Calculated properties

| compound | case | functional | remark | kinetic isotope effect on the reverse rate, hydrogen over deuterium (at 125 °C) | kinetic isotope effect on the reverse rate, hydrogen over deuterium (at 400 °C) |
|---|---|---|---|---|---|
| a Si dangling bond (backed by two Si and one O) near the interface of HfSiO4 on Si(001) | 0.7 Å into the Si from interface 1, the upper (001) face of Si against HfSiO4, total charge +1, reaction: Si-H + H in a bond of the channel → bare Si + H2 | r2SCAN + harmonic transition-state theory | one path at one site in one model; only H's modes are counted; no tunnelling; the same calculation in HSE06 missed its lab check | 2.4 | 2.1 |
| a Si dangling bond (backed by three O) near the interface of nitrided SiO2 on Si0.75Ge0.25(110) strained to Si | 6.1 Å into the amorphous SiO2 from interface 1, total charge 0, reaction: Si• + HF → Si-F + H | r2SCAN + harmonic transition-state theory | one path at one site in one model; the released atom ends up bonded, not free; only H's modes are counted; no tunnelling; not checked against measurements | 2.2 | 1.7 |
| dangling bond on an O atom bonded to two Al, near the interface between amorphous Al2O3 and 1L MoS2 | 1.7 Å into the amorphous Al2O3 from interface 1, total charge 0, reaction: O-H + H′2 → O-H′ + HH′ | r2SCAN+rVV10 + harmonic transition-state theory | one path at one site in one model; an end point may not be fully relaxed; more than one step, with one saddle converged; only H's modes are counted; no tunnelling; not checked against measurements | 4.1 | 3.1 |